* 2H-MoTe₂, freestanding sheet, 2 ML: DFT-LDA ionisation energy 5.01 eV; vs measured: MoTe2 (P63/mmc): ionisation energy 4.9 eV ((0001) face, photoemission)
* trigonal InGaAlAs₃ (112̄0) in P3m1, thickness t = 4.1 Å: DFT (PBEsol) ionisation energy 5.35 eV
* Si2N2O in Cmc21, (110) surface, 18.9 Å film: PBE+D3(BJ) ionisation energy 6.70 eV
* Al3PAs2 in I-4m2, (100) surface, 8.0 Å film: DFT (PBE) ionisation energy 5.44 eV
* akimotoite (MgSiO₃) in R3̄, (0001) facet, thickness t = 9.1 Å: RPBE+D3 ionisation energy 4.74 eV
* rutile SnO₂ (100) in P4₂/mnm, thickness t = 4.8 Å: revPBE ionisation energy 7.68 eV; vs measured: SnO2 (P42/mnm): ionisation energy 8.6 eV
* Bi2Sb2Te5Se, sheet: PBE+D3(BJ) (remark: doubtful) ionisation energy 5.04 eV
* alpha-SnS, freestanding sheet, 1-layer-thick film: HSE06@PBE ionisation energy 4.98 eV; vs measured: SnS (Pnma): ionisation energy 4.71 eV (single crystal, 300 K, XPS)
* orthorhombic CdSb₂ (100) in Pna2₁, thickness t = 5.7 Å: DFT (PBE) ionisation energy 4.57 eV
* tetragonal LiOH in P4/nmm, freestanding sheet, 5 ML: r²SCAN+D3(BJ) ionisation energy 5.21 eV
* orthorhombic CdHgZnTe₃ (010) in Imm2, thickness t = 9.2 Å: HSE06@PBE ionisation energy 5.55 eV
* monoclinic ZnSiPAs (010) in Cc, thickness t = 3.9 Å: HSE06@PBE ionisation energy 6.06 eV